* m-HfO₂, F_O-N_O, charge -1, spin 1/2, on the O site with 4 Hf at a mean 2.20 Å and the O site with 3 Hf at a mean 2.08 Å, about C1 symmetry, nucleus: Hf with 6 O at 2.07 to 2.28 Å and 1 F at 2.17 Å, with the most spin: PBEsol on HSE06 geometries (remark: hardly checked against measurements for such a metal; the orbital term is left out, and may be large; the isotropic part lacks core polarization) Hf-177 isotropic HFCC 3.97 MHz, axial hyperfine constant b of hafnium-177 with A∥ = a + 2b 6.60 MHz
* the gas-phase ion-pair formation e⁻ + triazole → C2H2N3⁺ (SMILES C1=NC=N[N]1) + H⁻ + e⁻, parent molecule: 1,2,4-triazole: B2GP-PLYP-D3(BJ)//ωB97X-D3(BJ) (remark: not checked against measurements; a ground state's spin is unsure) thermochemical threshold at 0 K 14.32 eV
* alpha-Ga₂O₃ (space group R3̄c), Ag_Ga center: r²SCAN (remark: the spin is unsure) local magnetic moment on the Ag atom in charge state 0, within its PAW sphere 0.76 μ_B, local magnetic moment on the Ag atom in charge state -1, within its PAW sphere 0.47 μ_B
* amorphous InGaZnO₄, O atom (bonded to 2 In, 1 Ga and 1 Zn; 3.26 Å from the defect) at an O vacancy holding one H (charge -1; as H on metal; the missing O was bonded to 1 In, 1 Ga and 1 Zn; nearest metals In at 1.6 Å, Ga at 1.7 Å, Zn at 2.5 Å, Zn at 2.7 Å and Ga at 3.7 Å): r²SCAN (remark: not checked against measurements; a learned potential made the glass; metals trap two of the electrons, and in HSE06 such forms are almost never as stable as charge +1; without the cell's charged background, about 0.2 eV higher per unit of positive charge; with the core hole its sign may differ) initial-state O 1s core-level shift (CLS) from the mean O binding energy in the defect-free film 0.12 eV, defect-induced initial-state shift in the O 1s binding energy of the same atom -0.13 eV
* Si(100)-(2×1), with one H on each dimer atom, reaction Si-H* + AlCl3 → Si-AlCl2* + HCl (ligand exchange on a hydrogen-ended surface), 1.18 nm² cell: r2SCAN+rVV10 Al-Si bond length of the newly formed bond in the product 2.41 Å
* orthorhombic Pca2_1 ZrO₂ with La and Y on 6.25% and 6.25% of the cation sites and compensating V_O on 3.12% of the O sites, mechanically free, single Zr₂₈La₂Y₂O₆₂ SQS, monodomain, long axis as 1, polarization as 3, sign of P taken from the fluorite reference: r2SCAN+rVV10 (remark: not checked against measurements; the polar phase is strongly distorted) elastic stiffness constant C11 313 GPa, elastic stiffness constant C22 375 GPa, elastic stiffness constant C33 375 GPa, elastic stiffness constant C23 135 GPa, elastic stiffness constant C13 107 GPa, elastic stiffness constant C12 140 GPa
* gas-phase dissociation Ga(EtCp)Me2 → GaMe2 + EtCp: PBE0-D3(BJ)//ωB97X-D3(BJ) (remark: not checked against measurements) bond dissociation energy (BDE) at 0 K 2.85 eV
* MoP (space group P6̄m2), dissolved Al, element-rich limits at μ_i = μ_i(pure element) or where a vacancy formation energy reaches zero, other compounds neglected: RPBE on r2SCAN geometries (remark: the same calculation in r2SCAN missed its lab check; this route is in doubt) equilibrium activation energy Q for diffusion via Mo vacancies in the Mo-rich limit, measured from its lowest-energy site 7.46 eV, equilibrium activation energy Q for diffusion via Mo vacancies in the P-rich limit, measured from its lowest-energy site 4.30 eV
* vacant O site near the interface of SiO₂ on 4H-SiC (0001) and (000-1), 5.0 Å into the amorphous SiO2 from interface 1, the Si face, (0001), of 4H-SiC against SiO2, at a site bonded to 2 Si, Fermi level at the VBM of 4H-SiC, against O2 molecules: r²SCAN (remark: one site in one model; not checked against measurements) E^f (q = +2) 7.03 eV, E^f (q = +1) 7.05 eV, E^f (q = 0) 6.11 eV
* reaction Ru(CH3C(O)CHC(CH2)O)(acac)2* → Ru(acac)2* + CH3C(O)CHC(CH2)O* on Ru(0001) precovered with 15.7 Si per nm², 1.59 nm² cell, acac: acetylacetonate: r2SCAN+rVV10//rev-vdW-DF2 (remark: the same calculation in rev-vdW-DF2 missed its lab check on clean surfaces' barriers; the search may have missed a lower arrangement of the layer; it binds differently on the clean surface; the clean surface's cell may differ in width) transition-state energy relative to that on the clean surface, both referenced to the gas phase 0.93 eV
* Al(N(CH₃)₂)Cl₂* → Al(N(CH₃)₂)Cl* + Cl* on the Al/Ni-terminated NiAl(110) surface: r2SCAN+rVV10//rev-vdW-DF2 (remark: the same calculation in rev-vdW-DF2 missed its lab check) activation energy from the adsorbed reactant 0.40 eV, transition-state energy relative to the gas-phase reactant -1.95 eV
* orthorhombic Pca2_1 Hf₀.₅Zr₀.₅O₂ with Y and Gd on 3.12% and 3.12% of the cation sites and compensating V_O on 1.56% of the O sites, fully relaxed, one Hf₁₅Zr₁₅YGdO₆₃ SQS, lowest unconstrained polarization switching pathway found for 32 f.u.: HSE06 on r2SCAN+rVV10 geometries (remark: 4f levels left out) calculated band-gap energy (at the transition state) 5.28 eV
* amorphous mixed oxide of indium, gallium and zinc in the atomic proportions 1:1:2, Zn atom (neighbours O at 1.97, 2.03 and 2.11 Å; H at 1.64 Å; nearest metal Zn at 2.77 Å; 1.64 Å from the defect) at interstitial H (charge -1; as H on metal; nearest metals Zn at 1.6 Å, Zn at 1.9 Å, Zn at 2.6 Å, Ga at 2.8 Å and Zn at 3.2 Å): r²SCAN (remark: not checked against measurements; a learned potential made the glass; usually not the lowest form at this charge; without the cell's charged background, about 0.2 eV higher per unit of positive charge; with the core hole its sign may differ) initial-state Zn 1s core-level shift (CLS) from the mean Zn binding energy in the defect-free film 1.01 eV, defect-induced initial-state shift in the Zn 1s binding energy of the same atom 0.37 eV
* gaseous Zr(NH2)2, name: diamidozirconium: B2GP-PLYP-D3(BJ)//ωB97X-D3(BJ) (remark: not checked against measurements; a ground state's spin is unsure) adiabatic IE 5.92 eV
* HfZrO4 (space group Cmmm), Ta on Zr's site: r2SCAN with HSE06 band edges (remark: such peaks were too low in GaN; this method missed its lab check on levels) PL peak position for radiative hole capture by the 0 charge state 3.36 eV
* the gas-phase dissociative electron attachment e⁻ + Ru(acac)2 → Ru(acac) + acac⁻, acac: acetylacetonato: ωB97M-V//ωB97X-D3(BJ) (remark: not checked against measurements; a ground state's spin is unsure) thermochemical threshold at 0 K 1.71 eV
* PH₃(ads) on Ir(111): rev-vdW-DF2 (remark: some starts fell apart, so it may be short-lived) shortest P-Ir distance (adsorbate P, surface Ir) 2.25 Å, d(P–H) in the adsorbate 1.42 Å
* [MoO₂(C₆H₄NO₂)(OH)(H₂O)] in water, distorted octahedral, singlet, ligand bound by 1 carboxyl O and 1 ring N; ligand, in any protonation state: picolinate: B3LYP-D4/C-PCM with no outer waters highest ν_harm 3826 cm^-1
* bare Cu(111), inhibitor layer of benzoic acid (bound by PhCOOH → C7H5O2* + ½ H2), 1.48 nm² cell: RPBE//r2SCAN+rVV10 (remark: r2SCAN+rVV10 missed its lab check on layers' densities and losses) reaction energy per added molecule from 4 to 4.7 per nm² 1.41 eV, reaction energy per added molecule from 4.7 to 5.4 per nm² 3.64 eV, reaction energy per added molecule from 5.4 to 6.1 per nm² 6.87 eV
* clean (100) facet of the cubic polymorph of TaN (distorted structure), surface Ta atom (bonded to 5 N, and to C of the adsorbate; 0.7 Å below the adsorbate-free surface's top heavy atom) beside intact adsorbed SiMe3(NHSiMe3), adsorbate coverage of 0.65 per nm²: RPBE ΔSCF on r2SCAN+rVV10 geometries (remark: its lab check passed, but had no case like this; the thin slab distorts; the surface is metastable, as it has a lower form; the slab is probably too thin, so it may be 0.4 eV off; at best metastable, as a reacted form is lower) Ta 4f7/2 binding energy shift relative to the substrate peak -0.13 eV
* wurtzite AlN (space group P6₃mc), Ce_Al center: HSE06 (remark: less sure for a partly filled d or f shell; the host's gap may be too narrow; not checked against measurements) (0/+) donor level above the valence band 2.52 eV, (0/+) donor level below the conduction band 3.08 eV
* gas-phase dissociative ionization e⁻ + GaCl(NEt2) → Ga(NEt2) + Cl⁺ + 2 e⁻: ωB97M-V//ωB97X-D3(BJ) (remark: not checked against measurements) thermochemical threshold at 0 K 15.42 eV
* bare tungsten(110), reaction [C3H8N]* + HfCp(NMe2)3 → NMe2* + [C3H8N]Hf(C5H5)(NMe2)2* (HfCp(NMe2)3 = (cyclopentadienyl)tris(dimethylamido)hafnium) at a full inhibitor layer of trimethylamine (bound by NMe3 → C3H8N* + ½ H2; 3.4 per nm²), less one molecule per cell,, at a gas pressure of 10 Pa, in a 1.48 nm² simulation cell: transition-state theory on optB88-vdW//r2SCAN+rVV10 (remark: not checked against measurements; with estimated vibrations) common logarithm of the forward reaction rate coefficient (per second, from the adsorbed state) at 250 °C -17.8
* polar o-ZrO₂ co-doped on the cation sublattice with La (3.12%) and Ta (3.12%), stress-free, Zr₃₀LaTaO₆₄ SQS supercell, one configuration: r2SCAN+rVV10 CN_eff(La) 6.8, mean interatomic distance from La to its bonded neighbors 2.369 Å, CN_eff(Zr) 6.7, mean interatomic distance from Zr to its bonded neighbors 2.147 Å, CN_eff(Ta) 6.5, mean interatomic distance from Ta to its bonded neighbors 2.047 Å